Calculated properties

GGA-PBEsol run on orthorhombic intermetallic PdAuBi8 [C222], cell parameters taken from PdAuSn8 finished: N(E) within ~0.2 eV of EF = 0.524 states/eV per atom
revPBE run on orthorhombic barium strontium ruthenium oxide BaSrRu2O6 [Amm2] finished: N(E) within ~0.2 eV of EF = 0.609 states/eV per atom, spin polarization ratio near the Fermi energy = -8.70 %, maximum local spin moment = 0.385 μB
vdW-DF-cx run on MoF [Fm-3m], at 10 GPa finished: N(E) within ~0.2 eV of EF = 1.473 states/eV per atom, average Fermi velocity = 3.572 10⁵ m/s
revPBE run on hexagonal vanadium niobium carbide VNbC2 [P-6m2] finished: N(E) within ~0.2 eV of EF = 0.546 states/eV per atom, average Fermi velocity = 3.923 10⁵ m/s
GGA-PBE run on hexagonal intermetallic NbMoCo6 [P-6m2], -1.2% [11-20] uniaxial strain finished: N(E) within ~0.2 eV of EF = 0.831 states/eV per atom, spin polarization ratio near the Fermi energy = 6.88 %, maximum local spin moment = 0.426 μB, E_strain = 1.896 meV atom⁻¹, uniaxial stress (tension positive) = -4.134 GPa
r2SCAN+rVV10 run on trigonal PbGe2SnTe5 [P3m1], P = 2 GPa (remark: doubtful) finished: N(E) within ~0.2 eV of EF = 0.386 states/eV per atom
r²SCAN run on B2 MgAg [Pm-3m] finished: N(E) within ~0.2 eV of EF = 0.269 states/eV per atom, average Fermi velocity = 13.27 10⁵ m/s
DFT-LDA run on monoclinic intermetallic NiCu2Al [P2/m], (001) in-plane biaxial strain of +1%, no out-of-plane cell relaxation finished: N(E) within ~0.2 eV of EF = 0.455 states/eV per atom, average Fermi velocity = 5.317 10⁵ m/s
r2SCAN+rVV10 run on monoclinic Pt3NiGeSi3 [Pm] finished: N(E) within ~0.2 eV of EF = 0.254 states/eV per atom
PBEsol+U run on tetragonal scandium lead vanadium oxide ScPb2VO6 [P4/mmm] (remark: doubtful) finished: N(E) within ~0.2 eV of EF = 0.028 states/eV per atom
GGA-PBEsol run on monoclinic copper indium sulfide CuInS2 [C2/m] finished: N(E) within ~0.2 eV of EF = 0.302 states/eV per atom, average Fermi velocity = 4.008 10⁵ m/s
LDA (VWN) run on hexagonal molybdenum rhenium selenide MoReSe4 [P-6m2] finished: N(E) within ~0.2 eV of EF = 0.546 states/eV per atom